{"compound": "alpha-quartz SiO₂", "space_group": "No. 154", "system": "Mg_Si-Liᵢ pair, charge +1, spin 1, about C2 symmetry, nucleus: Mg with 4 O at 1.87 to 1.96 Å and 1 Li at 2.58 Å, part of the defect, 1.96 Å from the atom with the most spin", "method": "HSE06", "remark": "the ground state is unsure", "quadrupole coupling eQVzz/h of ²⁵Mg [MHz]": 7.23, "field-gradient asymmetry η": 0.48, "net spin on the atom (in its Voronoi cell) [electrons]": -0.003, "net s spin on the atom (in its PAW sphere) [electrons]": -0.003, "net p spin on the atom (in its PAW sphere) [electrons]": -0.003}
{"compound": "parallel bilayer of GaSe-type AlSe on ZrS2 sliding from AbC AbbA to AbC BccB stacking", "system": "site order bottom to top, uppercase = anion, coherently strained layers", "method": "rev-vdW-DF2", "remark": "not checked against measurements; sensitive to the choice of valence shells", "interlayer binding energy (in AbC AbbA stacking) [meV/Å²]": 18.14, "sliding barrier (out of AbC AbbA stacking) [meV per unit cell]": 22.73, "sliding barrier per area (out of AbC AbbA stacking) [meV/Å²]": 1.910, "sliding barrier (out of AbC BccB stacking) [meV per unit cell]": 6.06, "peak interlayer shear stress (out of AbC AbbA stacking) [MPa]": 387}